Simulation summary

We ran PET-MAD-S 1.6 (machine-learned potential) on La2Ag3AuSi4 [C222] and found that its softest optical mode frequency at q = 0 (negative if unstable) is 67.35 cm-1.

When Mn2Cd2SSe3 [R3m] is calculated with r2SCAN (remark: not the ground state), the magnetic moment is 1.25 μB per atom.

We ran PBEsol on AgAlS2 [C2/c] (remark: doubtful: it relaxed to a cell whose proportions differ from the given one's by over 8%; without LO-TO splitting) and found that its highest-frequency Γ mode without LO–TO splitting is 495 cm-1.

When HfSeTe [P3m1] (at 3 GPa) is calculated with r2SCAN+D3(BJ), the calculated bandgap is 0.00 eV.

When AuKPRb [P21/m] is calculated with AK13, the directional harmonic mean hole mass ⟨1/mh*⟩⁻¹ is 2.564 m_e.

When Br6PdPt [R-3] is calculated with SOGGA (remark: doubtful: a missing or small moment may come from starting with too little spin, or none), the E_f is -0.37 eV/atom.

We ran r2SCAN on MnZn5 [Cmmm] and found that its density of states N(E) averaged over approximately EF ± 0.2 eV is 0.298 states/eV per atom, its spin polarisation near the Fermi level is -27.20 % and its max. atomic spin moment ms is 3.659 μ_B.

We ran r2SCAN on AgPd2V [I4/mmm] (on the lattice of VPd2Cu) and found that its calculated bandgap is 0.00 eV.